Ba2Nb5O9 (space group P4/mmm) by r2SCAN → thermal expansion coefficient along the a axis at 300 K 7.1 ppm/°C, b-axis CTE at 300 K 7.1 ppm/°C, α_c(300 K) 7.3 ppm/°C
RbCdCl3 (space group #62) by r2SCAN+rVV10 (remark: without LO-TO splitting) → highest Γ-point phonon frequency 258 cm-1
antifluorite Mg2Sn by r2SCAN → Mg RMS displacement per axis at 298 K 0.112 Å, Sn RMS displacement per axis at 298 K 0.095 Å
Ag2TeF6 (space group P42/mnm), holes by HSE06 + spin-orbit coupling → Seebeck coefficient at 900 K and a carrier concentration of 1e+18 cm⁻³ 769 uV/K, Seebeck coefficient at 900 K and a carrier concentration of 1e+19 cm⁻³ 570 uV/K, Seebeck coefficient at 900 K and a carrier concentration of 1e+20 cm⁻³ 372 uV/K, Seebeck coefficient at 900 K and a carrier concentration of 1e+21 cm⁻³ 172 uV/K